Calculated properties

At the PBE0-D3(BJ)//ωB97X-D3(BJ) level, the gas-phase oxidative addition Mo(C6H6)(CO)2 + CH3CH2I → Mo(C2H5)(C6H6)I(CO)2 (remark: the same calculation in ωB97M-V missed its lab check on transition metals' reaction enthalpies; the path may end in a higher isomer of the product) shows a reaction enthalpy at 298 K of -138.8 kJ/mol. At the PBE0-D3(BJ)//ωB97X-D3(BJ) level, the gas-phase ligand exchange NbF5 + SiCl(CH3)3 → NbClF4 + SiF(CH3)3 (remark: not checked against measurements) shows a reaction enthalpy at 298 K of -8.7 kJ/mol. At the PW6B95-D3(BJ)//ωB97X-D3(BJ) level, In(CH3)2I + HI → In(CH3)I2 + CH4 (gas-phase protonolysis) shows a reaction enthalpy at 298 K of -165.0 kJ/mol. According to PW6B95-D3(BJ)//ωB97X-D3(BJ), gas-phase abstraction from Al(CH3)3 by CF3 to form Al(CH2)(CH3)2 and CHF3 has a reaction enthalpy at 298 K of -26.6 kJ/mol. At the PW6B95-D3(BJ)//ωB97X-D3(BJ) level, SiCl(CH3)2(OH) + H2O → SiCl(CH3)(OH)2 + CH4 (gas-phase protonolysis) shows a reaction enthalpy at 298 K of -112.0 kJ/mol. According to ωB97M(2)//PBE0-D3(BJ), the gas-phase reaction CH3C(CH3)NCHCH2 → CH3C(CH3)N + CH2CH (remark: not checked against measurements) has a reaction enthalpy at 298 K of 371.6 kJ/mol. According to PBE0-D3(BJ)//ωB97X-D3(BJ), the gas-phase protolysis Ti(N(CH3)2)3Cp + HCl → Ti(N(CH3)2)3Cl + CpH (remark: the same calculation in ωB97M-V missed its lab check on transition metals' reaction enthalpies) has a reaction enthalpy at 298 K of -56.1 kJ/mol. According to CCSD(T)//ωB97X-D3(BJ), the gas-phase oxidative addition CuCp + HI → CuHCpI (remark: the same calculation in ωB97M-V missed its lab check on transition metals' reaction enthalpies; a large T1 diagnostic; a species has a lower, rearranged form; a species is a high-lying triplet, not what would really form) has a reaction enthalpy at 298 K of 69.9 kJ/mol. At the CCSD(T)//ωB97X-D3(BJ) level, the gas-phase reaction CuI + (CH3)3CNH2 → Cu((CH3)3CNH) + HI (remark: the same calculation in ωB97M-V missed its lab check on transition metals' reaction enthalpies) shows a reaction enthalpy at 298 K of 167.2 kJ/mol. According to PW6B95-D3(BJ)//ωB97X-D3(BJ), Al(CH3)2Cl + PH3 → Al(CH3)2(PH2) + HCl (gas-phase protonolysis) has a reaction enthalpy at 298 K of 123.8 kJ/mol. According to r²SCAN-D4//ωB97X-D3(BJ), the gas-phase abstraction MoH2(EtCp)2 + OH → MoH(EtCp)2 + H2O (remark: the same calculation in ωB97M-V missed its lab check on transition metals' reaction enthalpies) has a reaction enthalpy at 298 K of -198.9 kJ/mol. At the r²SCAN-D4//ωB97X-D3(BJ) level, the gas-phase ligand-exchange reaction BBr3 + AlI3 → BBr2I + AlBrI2 (remark: not checked against measurements) shows a reaction enthalpy at 298 K of 5.7 kJ/mol.